According to r2SCAN, the (112) surface of Ag3In(PO4)2 (C2/m) (ending in O over O, O and O) has a surface energy per unit area of 0.57 J m-2.
According to r2SCAN, the (10-11) facet of ZnDyPO (R-3m, no. 166) (Zn termination above P and O) has a surface energy per unit area of 1.14 J m-2.
At the r2SCAN+rVV10 level, the (100) surface of C8H6Br2Cl2CuN4 (P21/c) (ending in Br over Cl) shows a surface energy per unit area of 0.16 J m-2.
According to r2SCAN+rVV10, the (010) facet of Al(OH)2Br·2H2O (C2/c, no. 15) (2 H termination above 2 O) has a surface energy per unit area of 0.32 J m-2.
At the r2SCAN level, the (100) facet of Sr4GaCN5 (P21/c, no. 14) (N termination above C) shows a surface energy per unit area of 0.77 J m-2.
At the r2SCAN level, the (110) facet of AuPdAgF6 (P42nm, no. 102) (F termination above 2 F) shows a surface energy per unit area of 0.29 J m-2.
At the r2SCAN level, the (110) facet of rock-salt HgSe (HgSe termination above HgSe) shows a surface energy per unit area of 0.45 J m-2.
According to r2SCAN+rVV10, the (100) facet of AlCsCl4 (Pnma, no. 62) (Cl termination above Cs) has a surface energy per unit area of 0.20 J m-2.
According to r2SCAN+rVV10, the (100) surface of Cs2LiLuCl6 (Fm-3m) (ending in half a plane of Cs2Cl2 over LiLuCl4) has a surface energy per unit area of 0.34 J m-2.
According to r2SCAN, the (001) facet of Ti5MgO10 (P21/m, no. 11) (2 O termination above MgO) has a surface energy per unit area of 0.86 J m-2.
According to r2SCAN, the (0001) facet of RhSrTeO6 (P312, no. 149) (half a plane of Sr termination above 3 O) has a surface energy per unit area of 0.89 J m-2.
At the r2SCAN level, the (10-11) facet of GaNbHfC (P-3m1, no. 164) (half a plane of C termination above Ga) shows a surface energy per unit area of 2.21 J m-2.
At the r2SCAN level, the (110) facet of PtAsP (P213, no. 198) (As termination above Pt2AsP) shows a surface energy per unit area of 1.68 J m-2.
According to r2SCAN, the (101) surface of Ni2B (I4/mcm) (ending in Ni over B) has a surface energy per unit area of 2.51 J m-2.
According to r2SCAN+rVV10, the (010) facet of UAgRbS3 (Cmcm, no. 63) (Rb termination above 2 S) has a surface energy per unit area of 0.46 J m-2.
According to r2SCAN, the (11-24) facet of Ba3BO3As (P63/mmc, no. 194) (BaO termination above BaBOAs) has a surface energy per unit area of 0.68 J m-2.
At the r2SCAN level, the (11-20) facet of Pd4Y3 (R-3, no. 148) (half a plane of Pd termination above Y) shows a surface energy per unit area of 1.29 J m-2.
At the r2SCAN level, the (01-12) facet of Al2S3 (R-3c, no. 167) (S termination above Al) shows a surface energy per unit area of 0.58 J m-2.
According to r2SCAN, the (010) surface of BaNb8O14 (Pbam) (ending in O over half a plane of O and 2 Nb) has a surface energy per unit area of 1.50 J m-2.
According to r2SCAN+rVV10, the (010) facet of H6O2ZrF6 (C2/c, no. 15) (2 H termination above 2 F) has a surface energy per unit area of 0.35 J m-2.
According to r2SCAN, the (10-12) facet of ordered Sr0.5Ca0.5Au2 (P6/mmm, no. 191) (Au termination above Au and SrCa) has a surface energy per unit area of 0.65 J m-2.
According to r2SCAN, the (001) surface of Ba4Bi3O10 (I4/mmm) (ending in O over Ba) has a surface energy per unit area of 0.66 J m-2.
According to r2SCAN, the (101) facet of VK2O2F3 (Pnma, no. 62) (2 O termination above K) has a surface energy per unit area of 0.27 J m-2.
According to r2SCAN, the (101) facet of Rh3LaSi2 (Imma, no. 74) (half a plane of Rh termination above 2 Si) has a surface energy per unit area of 1.68 J m-2.
At the r2SCAN level, the (100) facet of RhTaP (Pnma, no. 62) (Ta termination above Rh) shows a surface energy per unit area of 2.18 J m-2.
At the r2SCAN level, the (10-10) facet of Zr6SiSb2 (P-62m, no. 189) (Zr termination above Sb) shows a surface energy per unit area of 1.54 J m-2.
According to r2SCAN, the (001) surface of Ti13S24 (P-1) (ending in S (out of 4 S) over half a plane of Ti, 3 S (out of 4 S), 2 Ti, 4 S, 2 Ti, 4 S and 3 Ti) has a surface energy per unit area of 0.50 J m-2.
At the r2SCAN level, the (101) facet of Ti2La3O7 (I4/mmm, no. 139) (half a plane of La termination above O, La and O) shows a surface energy per unit area of 1.06 J m-2.
At the r2SCAN level, the (001) facet of CoHfSi (Pnma, no. 62) (Hf termination above Si) shows a surface energy per unit area of 2.85 J m-2.
According to r2SCAN, the (001) facet of Os2LaB2 (Fddd, no. 70) (Os termination above LaB2) has a surface energy per unit area of 2.26 J m-2.
At the r2SCAN level, the (110) facet of ZnPtSc2 (Fm-3m, no. 225) (ZnPtSc2 termination above ZnPtSc2) shows a surface energy per unit area of 1.32 J m-2.
At the r2SCAN+U level, the (211) surface of RbMnCl3 (Pm-3m) (ending in half a plane of Cl over RbMnCl) shows a surface energy per unit area of 0.26 J m-2.